Calculated properties

At the TASK level, interstitial O atom in the vicinity of the a-HfO2/a-SiO2 interface (distance to interface 1 = 4.0 Å, in a-SiO2, CN(O) = 2 at q = +2, CN(Hf) = 3 at q = -2) (remark: one site in one model; one charge is only metastable; its depth differs with its charge; the same calculation in HSE06 missed its lab check) shows a (+2/+1) charge transition level above the VBM of amorphous HfO2 of -0.04 eV.

At the DFT (r2SCAN) level, a Ga atom (bonded to 4 O at 1.79 to 1.92 Å) in amorphous In-Ga oxide (In:Ga = 1:2) (defect-free, quenched sample 7) (remark: such values missed their lab check; a learned potential made the glass) shows a nuclear quadrupole coupling constant C_Q of ⁷¹Ga of 30.2 MHz and an EFG asymmetry parameter η of 0.30.

At the HSE06 ΔSCF on r2SCAN+rVV10 geometries level, a surface Hf atom (bonded to 5 O and N, and to P of the adsorbate; 1.3 Å below the adsorbate-free surface's top heavy atom) beside intact adsorbed PH3 on amine-functionalized monoclinic HfO2(001) bearing 3.8 bridging NH2 and 3.8 bridging OH groups per square nanometer (coverage 0.95 × 10¹⁴ cm⁻²) (remark: its lab check passed, but had no case like this; the surface is metastable, as it has a lower form; less sure for a transition metal in a compound) shows a XPS chemical shift of Hf 4f7/2 from the substrate component of -0.23 eV.

According to rev-vdW-DF2, an ordered monolayer of the sulfonic acid C10H5F17O3S (R-SO3H → RSO3* + H*, R = 1H,1H,2H,2H-perfluorodecyl, H* on a surface anion) on bare α-Al2O3(1-102) (3.08 molecules per nm², 3 per cell) (remark: this kind of calculation missed its lab check; such tilts were far too large) has an average cant angle of the tails, measured from the surface normal of 33.3 degrees.

At the r2SCAN+rVV10//rev-vdW-DF2 level, the reaction Rh(acac)(cod)* → Rh(acac)* + cod* on Rh(111) precovered with 11.4 Al per nm² (1.57 nm² cell, acac: acetylacetonate, cod: 1,5-cyclooctadiene) (remark: the same calculation in rev-vdW-DF2 missed its lab check on clean surfaces' barriers; the layer has a lower arrangement that the search missed; the barrier may be far too high, as the path may not begin at the reactant's lowest pose; the saddle has no imaginary mode on a rigid slab; the surface itself rearranges; the search may have missed a lower arrangement of the layer; the slab's lower magnetic state isn't used) shows an ETS − E(gas-phase reactant) of -3.25 eV.

At the LAK on r2SCAN geometries level, bismuth-doped 4H-SiC (P6_3mc) with [Bi_Si] = 3.8×10²⁰ cm⁻³ (0.781% of that sublattice) (r2SCAN cell dimensions of the dopant-free crystal, periodic neutral dopants, k site 4-fold coordinated by C, local point group 3m, spin-orbit effects excluded) (remark: not checked against measurements; another form is close in energy, and other methods may prefer it) shows a calculated majority-channel Bi s gap-level centroid, E − E_VBM of 2.62 eV, a calculated minimum energy of the majority-spin Bi s impurity band in the band gap, measured from the valence-band edge of 2.40 eV, a calculated top of the spin-majority Bi s states within the gap relative to the valence band maximum of 2.73 eV, a fractional occupation of the majority-spin Bi s level within the gap of 96 % and a Bi-projected weight of the majority-spin Bi s level within the bandgap of 31 %.

At the transition-state theory with Eckart tunneling on ωB97M-V//ωB97X-D3(BJ) level, the gas-phase abstraction Mo(PhMe)2 + OH → Mo(cyclo[C(CH2)CHCHCHCHCH])(PhMe) + H2O (remark: not checked against measurements; in ωB97M-V at 300 °C it's limited by collisions, so only an upper bound; overstated, as the saddle lies below the reactants) shows a log10 of the per-collision reaction probability at 100 °C in the high-pressure limit of 0.0, a log10 of the per-collision reaction probability at 200 °C in the high-pressure limit of 0.0, a log10 of the per-collision reaction probability at 300 °C in the high-pressure limit of 0.0 and a log10 of the per-collision reaction probability at 400 °C in the high-pressure limit of 0.0.

According to hybrid DFT (HSE06), a S_O-Be_Ga pair in monoclinic gallium sesquioxide (charge 0, spin 1/2, on the Ga site with 4 O at a mean 1.84 Å and the O site with 3 Ga at a mean 1.91 Å, about Cs symmetry, nucleus: O with 3 Ga at 1.84 to 1.95 Å, 2.89 Å from the atom with the most spin, mean of 2 alike) (remark: this charge is never the stable one) has a p-orbital spin population in the atom's PAW sphere of 0.033 electrons.